Calculated properties

Cu(001) on Sc2O3(110) (bixbyite structure) was studied in r2SCAN+rVV10, where its interface spacing equals 1.90 Å.
Within r2SCAN+rVV10, RuAl(110) on MgF2(100) (rutile structure) is found to have an interface spacing of 2.26 Å.